DFT results

aqueous-phase reaction of SiH2(NH2)–NHSiH3 (hydrogen-rich nitride or polysilazane cluster model) with HF plus H3O⁺ that breaks the Si–N bond, extra explicit H2O: 3, etchant: 1 mol/L, preassociated, mechanism: associative, path: alternative to lowest found by r2SCAN-D4/SMD//B3LYP-D4 (remark: this method missed its lab check; rough, as a constrained structure stands in for a saddle; ωB97M-V's Si-N barriers are far below those from measured etch rates) -> Gibbs free energy barrier at 25 °C (largest rise from the reactants or any preceding minimum) 16.0 kJ/mol